{"formula": "InMe3 adsorbed on fluorinated wurtzite ZnO(10-10), with 11.9 F per nm²", "case": "coverage 0.75 per nm², intact", "xc": "RPBE-D3//r2SCAN+rVV10", "remark": "not checked against measurements; partly dissociated, with a bond stretched by over 18%; the surface is metastable, as it has a lower form; at best metastable, as a reacted form is lower in r2SCAN+rVV10; a bond of the surface opens", "adsorption energy (negative if bound) [eV]": -1.19}
{"formula": "bare (110) face of NiAl", "case": "surface Ni atom (bonded to H, 6 Al and 4 Ni, and to Si of the adsorbate; level with the adsorbate-free surface's top heavy atom; one of 2 alike) beside intact adsorbed SiH3(NMe2), coverage 1.08 per nm²", "xc": "r2SCAN ΔSCF on r2SCAN+rVV10 geometries", "remark": "its lab check passed, but had no case like this", "core-level Ni 2p3/2 binding energy (from the Fermi level, calibrated to one measured line) [eV]": 853.40, "core-level Ni 2p3/2 binding-energy shift (relative to the substrate's own line) [eV]": 0.53, "initial-state part of the Ni 2p3/2 shift (relative to the substrate's own line) [eV]": 0.55, "final-state (screening) part of the Ni 2p3/2 shift (relative to the substrate's own line) [eV]": -0.02}
{"formula": "gaseous WCl6", "case": "name: tungsten hexachloride", "xc": "ωB97M-V//ωB97X-D3(BJ)", "remark": "not checked against measurements", "vertical ionization energy [eV]": 11.26, "adiabatic ionization energy [eV]": 10.16, "vertical electron affinity [eV]": 4.21, "adiabatic electron affinity [eV]": 4.44, "anion vertical detachment energy [eV]": 4.58}
{"formula": "gas-phase dissociation TaF5(thf) → TaF4(thf) + F", "case": "thf: tetrahydrofuran", "xc": "r2SCAN-D4//ωB97X-D3(BJ)", "remark": "not checked against measurements", "bond dissociation energy at 0 K [eV]": 6.46}
{"formula": "elementary step WHO2Cl* + * → WO2Cl* + H* on W(110)", "xc": "r2SCAN+rVV10//rev-vdW-DF2", "remark": "this method puts whole depositions too far uphill", "reaction energy (each species adsorbed separately) [eV]": -0.62}
{"formula": "HfZrO4", "sg": "Pc", "case": "F on O's site next to interstitial H, an ordered alloy, in its lowest form at each charge", "xc": "DD-r2SCAN", "remark": "not checked against measurements", "relaxation volume (charge -2, Fermi level at the valence band top) [Å³]": 6.9, "relaxation volume (charge -2, Fermi level at the conduction band bottom) [Å³]": 2.6, "slope of the formation energy with tensile biaxial strain in the (001) plane (charge -2, Fermi level at the valence band top) [meV/%]": -33, "slope of the formation energy with tensile strain under uniaxial stress along [100] (charge -2, Fermi level at the valence band top) [meV/%]": 52}
{"formula": "bare (0001)-oriented ruthenium surface", "case": "ordered monolayer of the phosphonic acid C4H11O3P (R-PO(OH)2 → RPO3H* + ½ H2, R = butyl), 4.54 molecules per nm², 2 per cell", "xc": "rev-vdW-DF2", "remark": "not checked against measurements", "reaction energy per molecule (from the uncoated surface and the gas, negative if favourable) [eV]": -2.35, "reaction energy per area (from the uncoated surface and the gas, negative if favourable) [eV/nm²]": -10.7, "work function of the uncoated surface [eV]": 5.34}
{"formula": "polar Pca2₁ phase of HfO2 with 6.25 cat.% Y and compensating vacancies on 1.56% of O sites", "case": "(001) film at -1% biaxial strain, one quasi-random Hf30Y2O63 cell, single domain, axis 1 the long one and 3 along the polarization as counted from fluorite", "xc": "DFT (LDA)", "remark": "not checked against measurements", "elastic constant C11 [GPa]": 436, "elastic constant C22 [GPa]": 405, "elastic constant C33 [GPa]": 410, "elastic constant C23 [GPa]": 146, "elastic constant C13 [GPa]": 147, "elastic constant C12 [GPa]": 190}
{"formula": "alpha-Sb2Te3", "case": "chromium interstitial (Cr_i)", "xc": "DFT-HSE06", "remark": "a lower state may be missing; a further charge may be stable; this method missed its lab check", "lowest stable charge [e]": 0.00}
{"formula": "InGaZnO4 in a low-density amorphous state at 5.24 g/cm³", "case": "O atom (bonded to 2 In and 1 Zn; 3.95 Å from the defect) at interstitial H (charge -1; as a hydroxyl; nearest metals Zn at 2.4 Å, Zn at 2.4 Å, Ga at 2.7 Å, In at 3.0 Å and Zn at 3.4 Å)", "xc": "LAK on r2SCAN geometries", "remark": "such values missed their lab check; a learned potential made the glass; metals trap two of the electrons, and in HSE06 such forms are almost never as stable as charge +1; includes a lasting rearrangement of the glass", "quadrupole coupling C_Q of ¹⁷O [MHz]": 4.65}
{"formula": "interstitial C atom at the (131) twin interface of TiSi2 (C54)", "case": "most stable interstitial site, one solute atom per 0.73 nm², with a the shortest axis and c the longest", "xc": "DFT-r2SCAN", "remark": "not checked against measurements", "segregation energy from an interstitial site in bulk TiSi2 (negative if bound) [eV]": -1.28}
{"formula": "polar orthorhombic Hf0.5Zr0.5O2 doped with 6.25% Sc (cation-site basis) with both compensating (1.56%) and uncompensated (1.56%) vacancies on the O sites", "case": "stress-free, one quasi-random Hf15Zr15Sc2O62 cell, uniform polarization reversal through the tetragonal structure", "xc": "HSE06 on r2SCAN+rVV10 geometries", "remark": "not checked against measurements", "switching barrier [meV per formula unit]": 38.0}